DFT results

rhombohedral Li$_{3}$MoO$_{3}$H$_{3}$ (R3) by TASK (remark: doubtful) -> hole mass (harmonic mean over directions) 3.186 m_e
NiAs-type niobium monosulfide by vdW-DF3-opt1 -> density of states within about 0.2 eV of the Fermi level 0.684 states/eV per atom, mean Fermi velocity 5.297 10⁵ m/s
monoclinic GeS$_{2}$ (germanium disulfide) (P2$_{1}$/c) by r²SCAN+D3(BJ) -> mean electron effective mass 0.73 m_e
cubic FeIn$_{4}$ (Im$\bar{3}$m) by r²SCAN -> lattice constant a 6.180 Å, density 7.249 g/cm³, mean distance to the nearest neighbour 2.676 Å